Relaxed structures from a DFT study of these cases:
- MoO2Cl2 adsorbed on a full inhibitor layer of (dimethylamino)trimethylsilane (bound by SiMe3(NMe2) + H* → SiC3H9* + C2H7N; 3.1 per nm²) on hydroxylated monoclinic HfO2(-111), with 2.3 terminal OH and 2.3 bridging OH per nm²
- the reaction MoO2Cl2 → MoO2Cl* + Cl* at a full inhibitor layer of (dimethylamino)trimethylsilane (bound by SiMe3(NMe2) + H* → SiC3H9* + C2H7N; 3.1 per nm²) on hydroxylated monoclinic HfO2(-111), with 2.3 terminal OH and 2.3 bridging OH per nm²
- the reaction O-[C3H9Si]* + MoO2Cl2 → O-MoO2Cl* + [C3H9Si]Cl at a full inhibitor layer of (dimethylamino)trimethylsilane (bound by SiMe3(NMe2) + H* → SiC3H9* + C2H7N; 3.1 per nm²) on hydroxylated monoclinic HfO2(-111), with 2.3 terminal OH and 2.3 bridging OH per nm²
- the reaction O-H* + MoO2Cl2 → O-MoO2Cl* + HCl at a full inhibitor layer of (dimethylamino)trimethylsilane (bound by SiMe3(NMe2) + H* → SiC3H9* + C2H7N; 3.1 per nm²) on hydroxylated monoclinic HfO2(-111), with 2.3 terminal OH and 2.3 bridging OH per nm²
- MoO2Cl2 adsorbed on a full inhibitor layer of (dimethylamino)trimethylsilane (bound by SiMe3(NMe2) + H* → SiC3H9* + C2H7N; 3.1 per nm²), less one molecule per cell, on hydroxylated monoclinic HfO2(-111), with 2.3 terminal OH and 2.3 bridging OH per nm²
- the reaction O-[C3H9Si]* + MoO2Cl2 → O-MoOCl2(O[C3H9Si])* at a full inhibitor layer of (dimethylamino)trimethylsilane (bound by SiMe3(NMe2) + H* → SiC3H9* + C2H7N; 3.1 per nm²), less one molecule per cell, on hydroxylated monoclinic HfO2(-111), with 2.3 terminal OH and 2.3 bridging OH per nm²
- the reaction O-H* + MoO2Cl2 → O-MoO2Cl* + HCl at a full inhibitor layer of (dimethylamino)trimethylsilane (bound by SiMe3(NMe2) + H* → SiC3H9* + C2H7N; 3.1 per nm²), less one molecule per cell, on hydroxylated monoclinic HfO2(-111), with 2.3 terminal OH and 2.3 bridging OH per nm²

They can include metastable forms and reference structures, such as a clean host or a free molecule. Learned potentials proposed many of the starting structures, and made any amorphous part.

A slab (C9H36Hf36O78Si3), relaxed in r2SCAN+rVV10 with the first 45 atoms held:
162
Lattice="11.8704 0 0 -4.9449 11.0328 0 0 0 27.5" pbc="T T F"
H 5.751 0.775 6.004
H 0.148 4.439 6
H 6.411 8.122 6.001
O 6.536 0.742 6.556
O 0.933 4.409 6.553
O 7.196 8.091 6.554
H 7.313 2.317 6.789
H 1.708 5.995 6.787
H -3.897 9.674 6.787
O 7.827 3.063 7.194
O 2.221 6.74 7.193
O -3.384 10.418 7.194
O 10.59 0.437 7.717
O 4.985 4.115 7.717
O -0.62 7.793 7.717
O 4.18 0.523 7.891
O -1.425 4.201 7.891
O 4.84 7.878 7.891
O 1.743 1.992 8.309
Hf 9.5 2.307 8.263
O 8.008 5.67 8.308
Hf 3.895 5.984 8.263
O 2.403 9.348 8.307
Hf -1.71 9.662 8.263
Hf 6.26 0.164 8.485
O 8.253 0.694 8.528
Hf 3.756 2.563 8.468
Hf 0.655 3.841 8.484
O 2.648 4.372 8.528
Hf -1.849 6.241 8.467
Hf 6.92 7.519 8.484
O -2.957 8.05 8.527
Hf 4.416 9.918 8.467
Hf 0.508 0.409 8.787
Hf 6.774 4.087 8.787
Hf 1.168 7.764 8.787
O 5.817 2.115 9.188
O 0.213 5.793 9.187
O 6.478 9.47 9.187
O -0.555 2.245 9.378
O 5.71 5.923 9.378
O 0.105 9.6 9.378
O 8.502 3.201 9.728
O 2.897 6.879 9.728
O -2.708 10.556 9.728
O 3.698 2.767 10.435
O -1.907 6.445 10.435
O 4.359 10.123 10.436
O 6.614 0.147 10.789
O 1.008 3.825 10.788
O 7.273 7.504 10.789
O 0.206 0.299 10.939
O 6.472 3.978 10.939
O 0.866 7.654 10.938
Hf 5.49 1.977 11.3
Hf -0.116 5.655 11.3
Hf 6.149 9.333 11.301
Hf -0.266 2.276 11.549
Hf 5.999 5.955 11.549
Hf 0.393 9.631 11.547
O 4.226 0.413 11.62
O -1.379 4.09 11.621
O 4.886 7.767 11.62
O 9.627 1.682 11.677
Hf 8.513 3.494 11.748
O 4.021 5.359 11.675
Hf 2.908 7.17 11.748
O -1.584 9.037 11.674
Hf -2.698 10.848 11.748
Hf 8.363 0.119 11.991
Hf 2.756 3.796 11.988
Hf -2.85 7.475 11.99
O 1.776 1.792 12.353
O 8.04 5.47 12.353
O 2.436 9.145 12.353
O 7.241 1.952 12.502
O 1.635 5.628 12.503
O -3.971 9.307 12.504
O 4.547 3.013 12.846
O -1.058 6.692 12.846
O 5.206 10.365 12.85
O -0.268 2.533 13.579
O 5.996 6.211 13.581
O 0.39 9.883 13.576
O 8.8 3.528 13.923
O 3.195 7.2 13.923
O -2.407 10.882 13.921
O 2.415 3.646 14.094
O -3.192 7.328 14.095
O 3.072 11.003 14.095
Hf 1.476 1.674 14.502
Hf 7.74 5.352 14.503
Hf 2.134 9.027 14.499
O 5.589 1.376 14.7
O -0.017 5.054 14.705
O 6.249 8.732 14.716
Hf 7.595 1.921 14.802
Hf 4.496 3.205 14.813
Hf 1.989 5.594 14.803
Hf -1.109 6.886 14.814
Hf -3.614 9.276 14.806
Hf 5.155 10.562 14.819
O 0.25 0.088 14.994
Hf -1.263 3.465 15.035
O 6.513 3.766 15.004
Hf 5 7.141 15.039
O 0.909 7.441 15.008
Hf -0.601 10.82 15.031
O 9.681 1.555 15.345
O 4.077 5.229 15.35
O -1.527 8.91 15.352
O 3.264 1.657 15.579
O -2.343 5.34 15.574
O 3.918 9.012 15.57
O 0.416 2.698 16.117
O 6.684 6.38 16.119
O 1.079 10.059 16.114
H 0.932 3.426 16.527
H 7.204 7.106 16.525
H 1.596 10.786 16.523
O 7.32 1.476 16.738
O 1.718 5.131 16.737
O -3.879 8.84 16.745
H 11.163 0.351 17.436
H 5.933 4.144 17.64
H 3.232 7.739 17.587
H 8.927 4.033 17.675
H 0.212 7.747 17.683
H 2.252 0.519 17.801
H 5.3 9.881 17.776
H 9.796 2.546 18.141
H 4.162 6.319 18.143
C 6.125 10.525 18.11
Si 7.351 2.186 18.211
H 4.939 2.763 18.166
Si 1.736 5.851 18.205
H -0.7 6.292 18.152
Si -4.132 9.565 18.188
C 3.267 6.926 18.323
C 8.932 3.181 18.366
C 5.865 3.319 18.357
C 0.189 6.895 18.371
H -1.761 10.201 18.484
C -2.716 10.737 18.533
H 5.833 10.922 19.086
H 3.376 7.401 19.302
H 6.81 7.546 19.279
H 8.119 0.153 19.389
H 6.357 0.263 19.406
H 9.073 3.593 19.368
H 5.774 3.758 19.355
H 0.895 3.871 19.431
H 2.66 3.892 19.394
H 0.061 7.295 19.381
H 2.158 0.164 19.522
C 7.279 0.844 19.503
C 1.773 4.52 19.511
H -3.315 7.651 19.521
C 7.632 8.236 19.492
H 7.311 1.247 20.518
H 1.787 4.936 20.521
H 7.466 8.651 20.489

A slab (C9Cl2H36Hf36MoO80Si3), relaxed in r2SCAN+rVV10 with the first 45 atoms held:
167
Lattice="11.8704 0 0 -4.9449 11.0328 0 0 0 27.5" pbc="T T F"
H 5.751 0.775 6.004
H 0.148 4.439 6
H 6.411 8.122 6.001
O 6.536 0.742 6.556
O 0.933 4.409 6.553
O 7.196 8.091 6.554
H 7.313 2.317 6.789
H 1.708 5.995 6.787
H -3.897 9.674 6.787
O 7.827 3.063 7.194
O 2.221 6.74 7.193
O -3.384 10.418 7.194
O 10.59 0.437 7.717
O 4.985 4.115 7.717
O -0.62 7.793 7.717
O 4.18 0.523 7.891
O -1.425 4.201 7.891
O 4.84 7.878 7.891
O 1.743 1.992 8.309
Hf 9.5 2.307 8.263
O 8.008 5.67 8.308
Hf 3.895 5.984 8.263
O 2.403 9.348 8.307
Hf -1.71 9.662 8.263
Hf 6.26 0.164 8.485
O 8.253 0.694 8.528
Hf 3.756 2.563 8.468
Hf 0.655 3.841 8.484
O 2.648 4.372 8.528
Hf -1.849 6.241 8.467
Hf 6.92 7.519 8.484
O -2.957 8.05 8.527
Hf 4.416 9.918 8.467
Hf 0.508 0.409 8.787
Hf 6.774 4.087 8.787
Hf 1.168 7.764 8.787
O 5.817 2.115 9.188
O 0.213 5.793 9.187
O 6.478 9.47 9.187
O -0.555 2.245 9.378
O 5.71 5.923 9.378
O 0.105 9.6 9.378
O 8.502 3.201 9.728
O 2.897 6.879 9.728
O -2.708 10.556 9.728
O 3.716 2.799 10.427
O -1.895 6.489 10.439
O 4.365 10.148 10.436
O 6.627 0.151 10.783
O 1.015 3.83 10.793
O 7.292 7.515 10.789
O 0.199 0.296 10.947
O 0.872 7.664 10.939
O 6.476 3.985 10.955
Hf 5.496 1.974 11.29
Hf -0.124 5.666 11.308
Hf 6.156 9.332 11.295
O 4.212 0.41 11.547
O -1.392 4.091 11.546
Hf 6.013 5.979 11.547
O 4.872 7.767 11.547
Hf 0.398 9.645 11.526
Hf -0.275 2.289 11.551
O 9.629 1.674 11.704
Hf 8.513 3.499 11.746
O 4.048 5.352 11.745
Hf 2.911 7.171 11.749
O -1.565 9.04 11.716
Hf -2.704 10.84 11.748
Hf 8.362 0.117 12.008
Hf 2.755 3.797 11.978
Hf -2.824 7.483 12.03
O 1.771 1.79 12.335
O 8.061 5.502 12.349
O 2.433 9.15 12.357
O 7.234 1.942 12.514
O 1.633 5.641 12.508
O -3.979 9.299 12.52
O 4.482 2.861 12.858
O -1.055 6.64 12.879
O 5.17 10.281 12.875
O 0.464 10.074 13.538
O -0.262 2.633 13.568
O 6.075 6.437 13.55
O 8.883 3.535 13.863
O 3.201 7.232 13.917
O -2.359 10.852 13.915
O 8.016 0.014 14.145
O 2.43 3.694 14.074
O -3.097 7.408 14.194
Hf 1.48 1.709 14.451
O 6.453 3.859 14.529
Hf 7.761 5.371 14.456
Hf 2.155 9.071 14.482
O 0.232 0.146 14.826
Hf 7.66 2.051 14.791
Hf 4.503 3.268 14.794
O 0.021 5.061 14.824
Hf 2.017 5.617 14.813
Hf 5.153 10.576 14.835
Hf -1.107 6.789 14.918
Hf -3.611 9.361 14.87
Hf 5.017 7.179 15.047
O 6.312 8.784 14.956
Hf -0.547 10.97 14.982
O 5.711 1.491 15.072
Hf -1.267 3.446 15.107
O 0.942 7.482 15.072
O 9.725 1.523 15.33
O 4.136 5.272 15.269
O 3.264 1.681 15.482
O -2.361 5.273 15.542
O -1.33 9.001 15.481
O 3.902 9.008 15.547
O 0.495 2.684 16.074
O 6.698 6.28 16.08
O 0.927 9.941 16.123
H 1.002 3.416 16.49
O 7.84 2.898 16.581
O 1.948 5.029 16.737
H 7.206 6.768 16.738
O -3.617 9.46 16.823
O -0.837 7.087 17.094
Mo -0.137 8.704 17.168
H 10.567 0.17 17.261
H 4.955 3.533 17.319
H 3.793 7.255 17.44
H 5.183 9.48 17.555
H 3.535 2.515 17.725
H -1.373 4.115 17.768
H 5.141 6.113 17.776
H 10.707 2.339 17.895
C 5.747 10.337 17.93
H 1.258 1.323 17.968
C 4.074 3.43 17.975
Si 2.97 4.956 18.027
C 4.144 6.435 18.081
Si 8.281 3.031 18.152
O -1.073 9.658 18.207
Si -4.297 9.991 18.22
C 10.147 3.198 18.268
H 7.988 0.605 18.543
H 8.103 5.467 18.459
Cl 1.648 8.332 18.553
C 1.386 0.581 18.761
H 6.53 4.708 18.767
C 7.606 4.6 18.905
H 5.262 10.642 18.861
H 2.445 0.513 19.007
H 4.504 3.281 18.971
H 6.574 1.506 19.076
C 7.667 1.519 19.051
H 4.224 6.876 19.078
H 7.168 7.76 19.226
H -1.427 3.335 19.313
H 1.386 3.857 19.544
C 7.739 8.652 19.504
H 0.863 0.954 19.647
C 1.918 4.813 19.555
H 1.175 5.611 19.599
H -3.087 8.356 19.625
H -0.622 10.387 19.871
H 7.811 4.629 19.979
H 8.014 1.469 20.086
H 2.515 4.848 20.469
H 7.368 8.982 20.477
Cl -0.316 10.92 21.011

A slab (C9ClH35Hf36MoO80Si3), relaxed in r2SCAN+rVV10 with the first 45 atoms held:
165
Lattice="11.8704 0 0 -4.9449 11.0328 0 0 0 27.5" pbc="T T F"
H 5.751 0.775 6.004
H 0.148 4.439 6
H 6.411 8.122 6.001
O 6.536 0.742 6.556
O 0.933 4.409 6.553
O 7.196 8.091 6.554
H 7.313 2.317 6.789
H 1.708 5.995 6.787
H -3.897 9.674 6.787
O 7.827 3.063 7.194
O 2.221 6.74 7.193
O -3.384 10.418 7.194
O 10.59 0.437 7.717
O 4.985 4.115 7.717
O -0.62 7.793 7.717
O 4.18 0.523 7.891
O -1.425 4.201 7.891
O 4.84 7.878 7.891
O 1.743 1.992 8.309
Hf 9.5 2.307 8.263
O 8.008 5.67 8.308
Hf 3.895 5.984 8.263
O 2.403 9.348 8.307
Hf -1.71 9.662 8.263
Hf 6.26 0.164 8.485
O 8.253 0.694 8.528
Hf 3.756 2.563 8.468
Hf 0.655 3.841 8.484
O 2.648 4.372 8.528
Hf -1.849 6.241 8.467
Hf 6.92 7.519 8.484
O -2.957 8.05 8.527
Hf 4.416 9.918 8.467
Hf 0.508 0.409 8.787
Hf 6.774 4.087 8.787
Hf 1.168 7.764 8.787
O 5.817 2.115 9.188
O 0.213 5.793 9.187
O 6.478 9.47 9.187
O -0.555 2.245 9.378
O 5.71 5.923 9.378
O 0.105 9.6 9.378
O 8.502 3.201 9.728
O 2.897 6.879 9.728
O -2.708 10.556 9.728
O 3.715 2.798 10.427
O -1.896 6.488 10.439
O 4.365 10.148 10.437
O 6.626 0.151 10.783
O 1.014 3.83 10.792
O 7.292 7.514 10.79
O 0.2 0.296 10.947
O 0.872 7.664 10.94
O 6.475 3.985 10.954
Hf 5.496 1.974 11.289
Hf -0.125 5.666 11.309
Hf 6.156 9.332 11.295
O 4.212 0.41 11.549
Hf -0.274 2.288 11.549
O -1.392 4.091 11.55
Hf 6.012 5.979 11.545
O 4.873 7.768 11.548
Hf 0.398 9.644 11.527
O 9.629 1.674 11.703
Hf 8.512 3.496 11.747
O 4.046 5.353 11.741
Hf 2.91 7.172 11.749
O -1.565 9.04 11.715
Hf -2.704 10.839 11.748
Hf 8.361 0.118 12.009
Hf 2.755 3.798 11.977
Hf -2.823 7.481 12.031
O 1.772 1.791 12.335
O 8.061 5.499 12.349
O 2.434 9.151 12.357
O 7.233 1.942 12.513
O 1.633 5.641 12.509
O -3.978 9.298 12.522
O 4.487 2.869 12.858
O -1.057 6.638 12.881
O 5.171 10.284 12.875
O 6.071 6.429 13.549
O 0.464 10.072 13.538
O -0.259 2.631 13.566
O 8.877 3.53 13.869
O 3.202 7.231 13.916
O -2.362 10.856 13.914
O 8.016 0.014 14.147
O 2.43 3.692 14.075
O -3.101 7.403 14.195
Hf 1.481 1.708 14.451
Hf 7.762 5.373 14.455
Hf 2.152 9.07 14.484
O 6.457 3.858 14.559
O 0.234 0.145 14.832
Hf 7.658 2.046 14.802
Hf 4.503 3.266 14.795
O 0.021 5.06 14.824
Hf 2.016 5.617 14.811
Hf 5.154 10.575 14.835
Hf -1.108 6.791 14.925
O 6.311 8.782 14.947
Hf -3.608 9.359 14.868
Hf 5.016 7.179 15.044
Hf -0.551 10.964 14.982
O 5.705 1.486 15.057
Hf -1.263 3.446 15.1
O 0.941 7.479 15.061
O 9.728 1.525 15.33
O 4.135 5.271 15.273
O 3.263 1.681 15.487
O 9.507 5.265 15.545
O -1.339 8.999 15.471
O 3.902 9.007 15.548
O 0.491 2.681 16.08
O 6.699 6.288 16.083
O 0.922 9.939 16.123
H 0.998 3.415 16.491
O 7.813 2.83 16.62
O 1.944 5.031 16.738
H 7.214 6.813 16.707
O -3.63 9.438 16.824
O -0.848 7.092 17.094
Mo -0.143 8.71 17.18
H 10.588 0.187 17.261
H 4.941 3.523 17.331
H 3.796 7.256 17.453
H 5.167 9.504 17.544
H 3.52 2.512 17.745
H -1.403 4.092 17.797
H 5.138 6.107 17.783
H 10.694 2.32 17.917
C 5.746 10.348 17.926
H 1.348 1.275 18.012
C 4.06 3.428 17.987
Si 2.962 4.959 18.028
C 4.143 6.431 18.09
Si 8.262 2.997 18.182
O -1.093 9.66 18.187
Si -4.308 9.963 18.222
C 10.128 3.171 18.297
H 8.063 5.436 18.428
H 7.981 0.579 18.636
Cl 1.643 8.332 18.57
C 1.408 0.524 18.805
H 6.509 4.675 18.805
C 7.589 4.578 18.913
H 5.263 10.657 18.857
H 4.491 3.291 18.985
H 2.451 0.403 19.094
H 6.557 1.486 19.128
C 7.651 1.504 19.118
H 4.224 6.866 19.089
H 7.116 7.719 19.187
H -1.447 3.308 19.342
H 1.369 3.863 19.541
C 7.695 8.599 19.485
C 1.903 4.818 19.553
H 1.159 5.617 19.59
H -3.135 8.289 19.607
H 0.855 0.914 19.665
H 7.827 4.638 19.979
H 7.994 1.486 20.155
H 2.494 4.857 20.471
H 7.32 8.917 20.461

A slab (C9H36Hf36O78Si3), relaxed in r2SCAN+rVV10 with the first 45 atoms held:
162
Lattice="11.8704 0 0 -4.9449 11.0328 0 0 0 27.5" pbc="T T F"
H 5.751 0.775 6.004
H 0.148 4.439 6
H 6.411 8.122 6.001
O 6.536 0.742 6.556
O 0.933 4.409 6.553
O 7.196 8.091 6.554
H 7.313 2.317 6.789
H 1.708 5.995 6.787
H -3.897 9.674 6.787
O 7.827 3.063 7.194
O 2.221 6.74 7.193
O -3.384 10.418 7.194
O 10.59 0.437 7.717
O 4.985 4.115 7.717
O -0.62 7.793 7.717
O 4.18 0.523 7.891
O -1.425 4.201 7.891
O 4.84 7.878 7.891
O 1.743 1.992 8.309
Hf 9.5 2.307 8.263
O 8.008 5.67 8.308
Hf 3.895 5.984 8.263
O 2.403 9.348 8.307
Hf -1.71 9.662 8.263
Hf 6.26 0.164 8.485
O 8.253 0.694 8.528
Hf 3.756 2.563 8.468
Hf 0.655 3.841 8.484
O 2.648 4.372 8.528
Hf -1.849 6.241 8.467
Hf 6.92 7.519 8.484
O -2.957 8.05 8.527
Hf 4.416 9.918 8.467
Hf 0.508 0.409 8.787
Hf 6.774 4.087 8.787
Hf 1.168 7.764 8.787
O 5.817 2.115 9.188
O 0.213 5.793 9.187
O 6.478 9.47 9.187
O -0.555 2.245 9.378
O 5.71 5.923 9.378
O 0.105 9.6 9.378
O 8.502 3.201 9.728
O 2.897 6.879 9.728
O -2.708 10.556 9.728
O 3.698 2.769 10.436
O -1.906 6.447 10.436
O 4.36 10.124 10.436
O 6.614 0.148 10.788
O 1.008 3.826 10.789
O 7.274 7.504 10.79
O 0.206 0.299 10.94
O 6.471 3.977 10.94
O 0.865 7.654 10.939
Hf 5.49 1.978 11.3
Hf -0.116 5.656 11.301
Hf 6.15 9.333 11.301
Hf -0.266 2.277 11.548
Hf 5.999 5.955 11.545
Hf 0.394 9.632 11.546
O 4.226 0.413 11.62
O -1.38 4.09 11.62
O 4.886 7.768 11.621
O 9.628 1.681 11.679
Hf 8.514 3.492 11.748
O 4.022 5.36 11.675
Hf 2.907 7.169 11.748
O -1.583 9.037 11.678
Hf -2.697 10.848 11.748
Hf 8.363 0.117 11.991
Hf 2.755 3.797 11.99
Hf -2.848 7.474 11.992
O 1.777 1.793 12.353
O 8.042 5.469 12.353
O 2.438 9.147 12.352
O 7.241 1.95 12.503
O 1.634 5.628 12.504
O -3.97 9.307 12.504
O 4.547 3.014 12.847
O -1.06 6.686 12.853
O 5.207 10.363 12.852
O -0.264 2.538 13.578
O 5.998 6.209 13.575
O 0.395 9.889 13.574
O 8.8 3.525 13.92
O 3.197 7.201 13.918
O -2.408 10.886 13.92
O 2.416 3.651 14.098
O -3.192 7.327 14.1
O 3.076 11.002 14.097
Hf 1.478 1.675 14.5
Hf 7.74 5.349 14.498
Hf 2.135 9.027 14.499
O 5.59 1.378 14.701
O -0.015 5.056 14.723
O 6.251 8.733 14.718
Hf 7.596 1.919 14.801
Hf 4.496 3.207 14.814
Hf 1.992 5.6 14.809
Hf -1.111 6.884 14.823
Hf -3.611 9.279 14.805
Hf 5.155 10.56 14.822
O 0.249 0.091 14.994
Hf -1.264 3.465 15.033
O 6.515 3.764 15.008
Hf 5.003 7.142 15.027
O 0.909 7.445 14.995
Hf -0.6 10.823 15.026
O 9.684 1.556 15.348
O -1.525 8.914 15.346
O 4.081 5.233 15.353
O 3.265 1.658 15.58
O -2.349 5.331 15.571
O 3.918 9.004 15.575
O 0.418 2.699 16.12
O 6.683 6.38 16.116
O 1.076 10.058 16.114
H 0.939 3.422 16.527
H 7.207 7.104 16.519
H 1.596 10.788 16.516
O 7.321 1.46 16.734
O 1.729 5.185 16.749
O -3.874 8.855 16.744
H 11.073 0.309 17.417
H -0.174 7.665 17.425
H 8.855 4.049 17.677
H 5.857 4.087 17.654
H 2.153 0.578 17.803
H -1.029 6.123 17.756
H 2.777 7.953 17.799
H 5.252 9.819 17.78
H 9.763 2.587 18.147
C -0.23 6.796 18.092
C 6.064 10.485 18.098
Si 7.328 2.164 18.21
H 4.9 2.672 18.159
Si 1.423 5.908 18.183
Si -4.164 9.576 18.182
C 8.883 3.2 18.371
C 5.81 3.251 18.36
H 3.756 6.655 18.515
C 2.777 7.147 18.54
H -1.821 10.296 18.497
C -2.793 10.798 18.536
H -0.539 7.178 19.069
H 5.772 10.887 19.073
H 0.595 3.837 19.256
H 6.862 7.511 19.255
H 6.402 0.19 19.374
H 8.165 0.16 19.391
H 9.012 3.617 19.373
H 5.702 3.677 19.361
H 2.054 0.223 19.524
C 7.294 0.812 19.495
H 2.322 4.058 19.547
C 1.364 4.58 19.491
H 2.666 7.613 19.522
H -3.28 7.717 19.544
C 7.636 8.248 19.489
H 7.287 1.208 20.512
H 1.142 4.984 20.482
H 7.419 8.654 20.48

A slab (C9Cl2H36Hf36MoO80Si3), relaxed in r2SCAN+rVV10 with the first 45 atoms held:
167
Lattice="11.8704 0 0 -4.9449 11.0328 0 0 0 27.5" pbc="T T F"
H 5.751 0.775 6.004
H 0.148 4.439 6
H 6.411 8.122 6.001
O 6.536 0.742 6.556
O 0.933 4.409 6.553
O 7.196 8.091 6.554
H 7.313 2.317 6.789
H 1.708 5.995 6.787
H -3.897 9.674 6.787
O 7.827 3.063 7.194
O 2.221 6.74 7.193
O -3.384 10.418 7.194
O 10.59 0.437 7.717
O 4.985 4.115 7.717
O -0.62 7.793 7.717
O 4.18 0.523 7.891
O -1.425 4.201 7.891
O 4.84 7.878 7.891
O 1.743 1.992 8.309
Hf 9.5 2.307 8.263
O 8.008 5.67 8.308
Hf 3.895 5.984 8.263
O 2.403 9.348 8.307
Hf -1.71 9.662 8.263
Hf 6.26 0.164 8.485
O 8.253 0.694 8.528
Hf 3.756 2.563 8.468
Hf 0.655 3.841 8.484
O 2.648 4.372 8.528
Hf -1.849 6.241 8.467
Hf 6.92 7.519 8.484
O -2.957 8.05 8.527
Hf 4.416 9.918 8.467
Hf 0.508 0.409 8.787
Hf 6.774 4.087 8.787
Hf 1.168 7.764 8.787
O 5.817 2.115 9.188
O 0.213 5.793 9.187
O 6.478 9.47 9.187
O -0.555 2.245 9.378
O 5.71 5.923 9.378
O 0.105 9.6 9.378
O 8.502 3.201 9.728
O 2.897 6.879 9.728
O -2.708 10.556 9.728
O 3.704 2.785 10.438
O -1.9 6.46 10.436
O 4.36 10.129 10.422
O 6.613 0.144 10.786
O 1.027 3.847 10.799
O 7.273 7.494 10.787
O 0.206 0.308 10.944
O 6.471 3.991 10.943
O 0.869 7.643 10.946
Hf 5.488 1.978 11.302
Hf -0.116 5.658 11.291
Hf 6.158 9.33 11.283
Hf -0.264 2.297 11.539
Hf 0.387 9.631 11.548
O 4.222 0.405 11.588
O -1.394 4.1 11.555
Hf 5.996 5.967 11.582
O 4.879 7.764 11.591
O 9.64 1.69 11.713
Hf 8.505 3.51 11.748
O 4.022 5.355 11.703
O -1.581 9.022 11.674
Hf 2.921 7.169 11.75
Hf -2.699 10.835 11.75
Hf 8.36 0.13 11.963
Hf 2.784 3.782 12.011
Hf -2.857 7.477 12.002
O 1.79 1.801 12.346
O 2.441 9.136 12.344
O 8.02 5.489 12.364
O 7.237 1.97 12.488
O -3.984 9.292 12.488
O 1.629 5.628 12.563
O 5.174 10.3 12.817
O 4.551 2.962 12.868
O -1.063 6.641 12.864
O -0.219 2.716 13.54
O 5.976 6.284 13.631
O 0.386 9.899 13.573
O 8.812 3.553 13.91
O -2.362 10.813 13.873
O 8.023 0.028 14.041
O 3.257 7.169 13.957
O 2.505 3.695 14.147
O -3.179 7.367 14.112
Hf 1.484 1.683 14.445
Hf 7.726 5.383 14.505
Hf 2.147 9.048 14.469
O 0.21 0.17 14.66
O 5.619 1.349 14.782
Hf 7.614 1.94 14.798
Hf 1.986 5.642 14.752
Hf -1.114 6.891 14.821
Hf -3.576 9.354 14.835
Hf 5.161 10.639 14.755
Hf 4.536 3.092 14.885
O 0.045 5.097 14.893
O 6.318 8.824 14.928
Hf -1.262 3.494 15.04
O 6.518 3.761 14.995
O 0.933 7.453 14.985
Hf -0.605 10.764 15.086
Hf 5.041 7.288 15.158
O 9.717 1.601 15.307
O -1.488 8.855 15.382
O 3.936 9.121 15.435
O 3.242 1.531 15.463
O 4.152 5.246 15.588
O -2.334 5.338 15.557
O 0.43 2.642 16.086
O 6.771 6.422 16.077
O 1.164 10.04 16.074
H 0.957 3.322 16.539
H 1.656 10.79 16.477
O 7.446 1.408 16.726
O -3.562 9.908 16.726
O 1.971 5.008 16.78
H 6.677 5.989 16.951
O 4.091 3.185 17.155
Mo 3.627 4.808 17.512
H 10.366 0.089 17.563
H 3.977 0.438 17.63
Cl 3.946 7.305 17.6
H 10.36 2.843 17.724
H 8.876 3.861 17.685
H -0.575 9.716 17.777
H 3.983 10.096 17.804
Si 8.333 1.453 18.106
C 9.375 3.02 18.177
Si -3.007 10.166 18.239
C -1.168 10.538 18.182
C 4.51 10.983 18.162
H 1.132 1.462 18.284
H 0.918 7.143 18.408
Cl 5.897 4.959 18.524
H -0.08 5.679 18.46
H -2.793 7.773 18.819
C 1.133 0.638 19.003
C 0.459 6.407 19.073
H 9.564 3.338 19.207
O 2.899 4.85 19.195
H -0.784 10.738 19.187
H 4.847 10.764 19.179
H 0.101 0.461 19.308
H 7.491 8.387 19.271
C -3.314 8.632 19.254
H 6.594 0.443 19.526
C 7.153 1.383 19.545
H 6.435 2.204 19.491
H -0.272 6.924 19.702
H 1.695 0.959 19.884
Si 1.724 5.581 20.164
H -2.978 8.744 20.288
H 7.673 1.445 20.503
H 0.496 3.465 20.479
H 3.097 7.578 20.605
C 0.971 4.193 21.142
C 2.623 6.812 21.223
H 1.726 3.669 21.731
H 0.209 4.572 21.827
H 3.402 6.328 21.815
H 1.932 7.308 21.907
